{"formula": "CsV5Se8", "sg": "C2/m", "xc": "r²SCAN", "volume [A^3/atom]": 22.2}